DFT results

* VAlBi (space group P3112, #151): AM05 net magnetic moment 0.2 μB per atom
* tetragonal spinel lithium zinc niobate, Ta-for-Nb substitution, sublattice concentration 1/4: DFT-PBE computed widest gap near the Fermi level 3.005 eV, computed gap between filled and empty levels 3.005 eV